Formula & Symmetry & Case & Theory & Volume [Å³ per atom] \\
\hline
NaLiAu$_{2}$F$_{8}$ & C2/m, No. 12 & under biaxial strain of +1.2% in the (001) plane & SevenNet-0 (machine-learned potential) & 15.3 \\